Computed values

Q: What does DFT-PBEsol give for cubic intermetallic ScAgZnAl [F-43m] ((001)-plane biaxial strain: +3%)?
A: The mean Fermi velocity is 7.239 10⁵ m/s, the energy relative to the unstrained cell is 7.731 meV/atom and the mean in-plane stress, positive in tension is 2.828 GPa.